Computed values

According to HSE, Pt on Si's site near the interface of pseudomorphic Si0.75Ge0.25 on Si(001) (1.9 Å into the Si from interface 1, at a site bonded to 4 Si) (remark: one site in one model; one charge is only metastable) has a vertical charge transition level above the Si0.75Ge0.25 VBM (charge +2 → +1) of -0.06 eV, a Franck-Condon shift in the final state of the +2 → +1 charge transition of 0.13 eV, a vertical charge transition level above the Si0.75Ge0.25 VBM (charge +1 → +2) of -0.28 eV, a Franck-Condon shift in the final state of the +1 → +2 charge transition of 0.09 eV and a configuration-coordinate difference ΔQ between the +2 and +1 charge states of 2.3 amu^½ Å.